Ag2GaAlO4 (P-3m1) / r²SCAN (remark: doubtful) / hole mass (harmonic mean over directions) 2.513 m_e
AgCdAlS3 (Cm) / PBEsol / calculated smallest direct gap 0.883 eV